Simulation summary

When BiSbSn2O7 (space group Imma) is calculated with GGA-PBE, the crystallographic density Dx is 7.377 g/cm3, the mean NN distance is 2.148 angstrom, the a is 7.560 angstrom, the unit-cell edge length b is 7.571 angstrom, the unit cell dimension c is 10.70 angstrom and the average distance from Bi to its 8 nearest neighbors is 2.541 angstrom. When a sheet of Ga4Te2SeS is calculated with GGA-PBEsol, the a is 3.872 angstrom, the unit-cell edge length b is 6.657 angstrom and the thickness t measured between outermost atomic centres is 5.181 angstrom. We ran r²SCAN on the InAl5N6 (10-10) surface (space group P31m) (14.4 Å slab) and found that its calculated Eg^dir is 2.909 eV. We ran r²SCAN on BiFe4V4Sb3 (space group P-43m) and found that its transverse sound velocity vt of the polycrystalline aggregate is 2.624 km s⁻¹ and its Debye temperature from elastic constants is 347.2 K. When a substitutional Pb impurity at the Bi site in a sheet of GeBi2Te4 (at an equibiaxial in-plane strain of +1%, 1 of every 8 replaced) is calculated with HSE, the calculated largest energy gap near the Fermi level is 1.047 eV and the calculated energy gap between occupied and unoccupied states is 0.000 eV. We ran GGA-PBE on the ZnCdMgO3 (11-20) surface (space group P3m1) (10.1 Å slab) and found that its electron affinity is 4.40 eV. We ran PET-OMat-S (machine-learned potential) on a neutral Si-on-Ru antisite defect (site 1 of 4) in NiRuSi (space group Pm) (24-atom supercell, referenced to the pure elements) and found that its formation energy is 0.44 eV. When Cu2OSe (space group P-4m2) is calculated with rSCAN, the D(E) averaged from about 0.4 eV below to about 0.4 eV above EF is 0.400 states/eV per atom. When Te2Se (space group C2) is calculated with PET-OMat-S+D3(BJ) (machine-learned potential), the Γ-point frequency of the computational cell's topmost phonon branch is 166.1 cm^-1 and the mixing enthalpy (reference states: Te and Se, both in space group P3121) is -32.18 meV/atom. We ran AM05 on a neutral N vacancy in Mg3NF3 (space group Pm-3m) (28-atom cell, from the pure elements) (remark: doubtful: it includes the strain energy of another functional's geometry) and found that its formation energy is 5.84 eV. We ran r²SCAN on the CdSiCTe (11-20) surface (space group R3m) (5.8 Å slab) and found that its calculated Eg^dir is 0.974 eV. We ran r2SCAN+D3(BJ) on Ti3ZrSi4 (space group Cmc21) and found that its D(E) averaged from about 0.4 eV below to about 0.4 eV above EF is 0.362 states/eV per atom. We ran SevenNet-l3i5 (machine-learned potential) on the Ti3Pb (0001) surface (space group P63/mmc) (4.7 Å slab) and found that its surface energy per unit area is 0.80 J m⁻². When AlN (space group F-43m) is calculated with HSE06+D3(BJ), the calculated largest energy gap near the Fermi level is 4.570 eV and the calculated energy gap between occupied and unoccupied states is 4.570 eV. Experiment gives it a band gap of 5.4 eV (zincblende, indirect). When the GaInAsBi (11-20) surface (space group R3m) (8.9 Å slab) is calculated with GGA-PBE, the electron affinity is 3.94 eV. When a neutral W vacancy in WO3 (space group P4/nmm) (32-atom cell, O-rich) is calculated with r2SCAN+rVV10, the formation energy is 9.34 eV.